Calculated properties

Calculations on Cs₂S₂TeTi in Cmcm, orthorhombic with r²SCAN+rVV10 shifted to the HSE06 gap yield a real part of the refractive index for E ∥ a at 589 nm of 2.41, a real part of the refractive index for E ∥ b at 589 nm of 2.87 and a refractive index for 589 nm light polarised parallel to the c-axis of 3.29.
With r²SCAN+U shifted to the HSE06 gap, we obtain for Cs2RbCrOF5 in Fmm2 a real part of the refractive index for E ∥ a at 589 nm of 1.57, a real part of the refractive index for E ∥ b at 589 nm of 1.56 and a refractive index for 589 nm light polarised parallel to the c-axis of 1.70.